DFT results

Calculations on Al1 Ga1 S1 Se2 (space group Cc) with r2SCAN yield an orientationally averaged effective hole mass (harmonic average) of 0.626 m_0.
With r2SCAN, we obtain for Cd6SSe2Te3 (space group P3m1) an orientationally averaged effective hole mass (harmonic average) of 0.288 m_0.
Calculations on ordered Ba₀.₁₂₅Sr₀.₈₇₅Si₂ (space group Pm) with PBEsol yield an orientationally averaged effective hole mass (harmonic average) of 0.340 m_0, a polycrystalline shear modulus in the Voigt-Reuss-Hill approximation of 22.97 GPa, a Young's modulus (Voigt–Reuss–Hill average) of 57.34 GPa, a maximum phonon frequency at Γ (simulation cell) of 488.4 1/cm, an energy relative to the composition-weighted average of BaSi₂ and SrSi₂ in their Pnma forms of 10.58 meV atom⁻¹ and a Poisson's ratio (Voigt–Reuss–Hill average) of 0.248.
Calculations on Ag2 Mn1 S4 Sn1 (space group I-42m) with PBEsol (remark: doubtful: the gap is so narrow that the bands may be inverted) yield an orientationally averaged effective hole mass (harmonic average) of 1.320 m_0.